DFT results

compound; case; theory; remark; result
freestanding (111)-oriented HfO₂ thin film 3 cation layers thick, cut from the ferroelectric orthorhombic Pca2_1 phase; polar axis c, with 4 H2O taken up on each face and 1 × (H⁺ taken off on the positive face and H⁺ added on the negative face) per 45 Å² cell; r²SCAN+rVV10; not checked against measurements; "ratio of mid-film to bulk polar displacement along the bulk polar direction 101 %; magnitude of the in-plane cation off-centering relative to the anions at the slab center 0.225 Å; u_cation − u_anion at the slab center, projected on the normal pointing to the positive face 0.183 Å"
a free-standing (110) film of 8 cation layers cut from polar orthorhombic (Pca21) ZrO2; polar axis c, with 1 × (O replaced by 2 Cl) on each face per 37 Å² cell; r²SCAN+rVV10; not checked against measurements; "ratio of mid-film to bulk polar displacement along the bulk polar direction 88 %; magnitude of the in-plane cation off-centering relative to the anions at the slab center 0.253 Å; mid-film cation–anion polar displacement (out-of-plane magnitude) 0.000 Å"
a free-standing (101) film of 6 cation layers cut from polar orthorhombic (Pca21) Hf0.5Zr0.5O2; polar axis c, Hf and Zr in alternate planes, with 1 × (OH⁻ added on the positive face and H⁺ added on the negative face) per 37 Å² cell; r²SCAN+rVV10; not checked against measurements; "ratio of mid-film to bulk polar displacement along the bulk polar direction 115 %; magnitude of the in-plane cation off-centering relative to the anions at the slab center 0.239 Å; u_cation − u_anion at the slab center, projected on the normal pointing to the positive face 0.232 Å"